Ba-Ag-Ga compound Ba2AgGa (Amm2) by r2SCAN -> net magnetic moment 0.00 μB per atom